DFT results

Task: estimate the r2SCAN result for Ru substituting for Al at the Σ9 (221)[1-10] symmetric tilt grain boundary in CsCl-type RuAl (substituting on the most compressed Al site, one antisite atom per 0.80 nm²) (remark: not checked against measurements).
Answer: bulk-to-segregation-site energy difference for the solute, substitutional in bulk RuAl as reference (negative = exothermic segregation) -0.22 eV